DFT results

Within DFT (LDA), hexagonal Li₂SO (space group P6₃mc, hexagonal) is found to have an E_form of -1.34 eV atom⁻¹.
Within rev-vdW-DF2, orthorhombic manganese selenate (space group Ama2, orthorhombic) is found to have an E_form of -1.12 eV atom⁻¹.
orthorhombic Al₃As₂Sb (space group Imm2, orthorhombic) was studied in DFT (PBE), where its E_form equals -0.36 eV atom⁻¹.
Within DFT (PBE), cubic CrMgO₃ (space group Pm3̄m, cubic) is found to have an E_form of -1.80 eV atom⁻¹.
Within SevenNet-0 (machine-learned potential), NbCo2 (space group Fd-3m) is found to have an E_form of -0.18 eV atom⁻¹. Measurements on it find a formation enthalpy of -13.7 kcal/mol (298 K).
Hg6PAs3 (space group R-3m) was studied in DFT (r2SCAN), where its E_form equals 0.36 eV atom⁻¹.
Cu2GaAlTe4 (space group I-4) was studied in PBEsol+D3, where its E_form equals -0.16 eV atom⁻¹.
hexagonal Sn₃P₄ (space group P6₃/m, hexagonal) was studied in DFT (LDA), where its E_form equals 0.29 eV atom⁻¹.